Calculated properties

r2SCAN+rVV10 run on Bi_1 on monolayer MoS₂ finished: distance to the nearest S atom (at its lowest site) = 3.43 Å, height above the clean surface's outermost atom (at its lowest site) = 2.90 Å, Bader charge (at its lowest site) = 0.17 e, magnitude of its Hirshfeld spin moment (at its lowest site) = 2.53 μB
r2SCAN+rVV10 run on Mo/1T-HfS₂ monolayer (single adatom) finished: distance to the nearest S atom (at its lowest site) = 2.32 Å, height above the clean surface's outermost atom (at its lowest site) = 0.75 Å, Bader charge (at its lowest site) = 0.68 e, magnitude of its Hirshfeld spin moment (at its lowest site) = 0.00 μB